Simulation summary

Compound & Space group & Method & Shear modulus (VRH average) [GPa] & Isotropic Young's modulus in the Voigt–Reuss–Hill (VRH) scheme [GPa] & Poisson's ratio from the Hill-averaged bulk and shear moduli & Speed of sound (longitudinal, polycrystalline) [km s⁻¹] & Aggregate shear-wave velocity VS [km s⁻¹] & Debye temperature from elastic constants [K] \\
\hline
Pb5Sn6Si & P1 & PET-OMat-S (machine-learned potential) & 13.54 & 35.43 & 0.308 & 2.742 & 1.444 & 143.2 \\